Simulation summary

[r2SCAN ΔSCF] glassy InGaZnO4, O atom (of a hydroxyl; neighbours Zn at 2.08 Å (which has 4 O), Ga at 2.13 Å (5 O), In at 2.18 Å (5 O); H at 0.974 Å; 0.97 Å from the defect) at interstitial H (charge +1; as a hydroxyl; nearest metals Zn at 2.5 Å, Ga at 2.5 Å, In at 2.6 Å, In at 3.4 Å and In at 3.4 Å) (remark: a learned potential made the glass; without the cell's charged background, about 0.2 eV higher per unit of positive charge): XPS chemical shift ΔE_b of the O 1s level relative to its mean in the defect-free film = 1.52 eV